First-principles data

Calculations on orthorhombic Na2FBr in Pmmn (-0.8% biaxial strain in the (100) plane) with CHGNet 0.3.0 (machine-learned potential) yield an energy relative to the unstrained cell of 0.547 meV/atom and a mean in-plane stress, positive in tension of -0.504 GPa.

With RPBE, we obtain for tetragonal CuNaSe in P4/nmm (+1.2% uniaxial strain along [110]) an energy relative to the unstrained cell of 0.301 meV/atom and a uniaxial stress, positive in tension of 0.389 GPa.

With MACE-MPA-0 (machine-learned potential), we obtain for La3Ga2Al2Cl in Cm (+0.8% uniaxial strain along [010]) an energy relative to the unstrained cell of 0.400 meV/atom and a uniaxial stress, positive in tension of 0.644 GPa.

With PET-OMAD-S (machine-learned potential), we obtain for orthorhombic GeSc2Se2Te2 in Imm2 (-2.4% uniaxial strain along [001]) an energy relative to the unstrained cell of 6.448 meV/atom and a uniaxial stress, positive in tension of -3.497 GPa.

With MACE-MPA-0+D3(BJ) (machine-learned potential), we obtain for CdCl2-type NiCl2 (-4.5% biaxial strain in the (0001) plane, other dimensions held) an energy relative to the unstrained cell of 42.23 meV/atom and a mean in-plane stress, positive in tension of -7.991 GPa.

With PET-MAD-S 1.6 (machine-learned potential), we obtain for monoclinic ordered ScTa0.5Nb0.5Ru2Si2 in Pm (+3.38% shear strain between [001] and [100]) an energy relative to the unstrained cell of 4.429 meV/atom and a shear stress of 2.755 GPa.

Calculations on trigonal ordered In0.5Ga0.5Se0.75Te0.25 in P3m1 (-0.8% biaxial strain in the (0001) plane) with PBE+D3(BJ) yield an energy relative to the unstrained cell of 1.071 meV/atom and a mean in-plane stress, positive in tension of -0.687 GPa.

Calculations on orthorhombic Si3Ge2Sn in Imm2 (-2.4% uniaxial strain along [100], other dimensions held) with PBEsol yield an energy relative to the unstrained cell of 6.466 meV/atom and a uniaxial stress, positive in tension of -3.718 GPa.